First-principles data

Formula, Symmetry, Case, Functional, Remark, Result
CuTaVO₆, P1̄, "P1̄ ordering, 33% unlike pairs", DFT (PBEsol), not the ground state, cell volume per atom 11.6 Å³/atom
SnMoSe₄, C2/m, -, rev-vdW-DF2, -, reflectance at 589 nm 32.95 %; index of refraction at 589 nm 2.614; absorption index k at 589 nm 1.592; index of refraction at 193 nm 1.283; absorption index k at 193 nm 2.236
LaPd₃Ni₂, P6/mmm, -, DFT (r2SCAN), -, ρ 9.528 g/cm^3; ⟨d_NN⟩ 2.640 Å; unit cell dimension a 5.333 Å; lattice parameter c 4.073 Å; avg. NN distance at the Pd site (8 neighbors) 2.610 Å
ZnSbP, R3m, fixed HgSbP cell, LDA (VWN), -, mean density of states in a window of roughly ±0.2 eV centred on E_F 0.379 states/eV per atom; ⟨v_F⟩ 6.702 10⁵ m/s
CSe₂, Pbcn, -, r²SCAN+D3(BJ), -, calculated energy gap 2.29 eV
Mg₂ZrNi₄Ge, P4/mmm, -, MACE-MPA-0 (machine-learned potential), -, compression modulus 109 GPa
Pd₄Au₅, C2/m, -, DFT (PBEsol), doubtful: two programs disagree under PBEsol, absorption index k at 589 nm 3.560; index of refraction at 193 nm 1.353
YSc2Pd3, P4/mmm, at 10 GPa, DFT (r2SCAN), -, cell volume per atom 17.7 Å³/atom
MgAg₂SiTe₄, I4̄2m, -0.5% uniaxial deformation along [110], N12, -, electron effective mass m* 0.11 m_0
W2CrSe4Te2, P3m1, -, HSE03, -, calculated energy gap 1.01 eV
Au₅In, P2/m, -, DFT (LDA), -, ΔH_f -0.09 eV per atom
YSc2InN4, Cm, -, optB88-vdW, -, calculated lowest direct bandgap 1.443 eV